Computed values

At the PW6B95-D3(BJ)//ωB97X-D3(BJ) level, gaseous Rh(SiCl3)Cl2 (remark: a ground state's spin is unsure) shows a singlet–triplet gap (ET − ES) of 2.9 kJ mol⁻¹.
According to ωB97M(2)//PBE0-D3(BJ), gaseous RhI3 has an energy of the triplet relative to the singlet of 37.9 kJ mol⁻¹ and an energy of the quintet relative to the singlet of 59.8 kJ/mol.
According to r²SCAN-D4//ωB97X-D3(BJ), gaseous PtO(CH3)2 has a singlet–triplet gap (ET − ES) of 12.8 kJ mol⁻¹.
At the r²SCAN-D4//ωB97X-D3(BJ) level, gaseous IrH(acac)Cl (acac: acetylacetonate) shows a singlet–triplet gap (ET − ES) of 10.0 kJ mol⁻¹.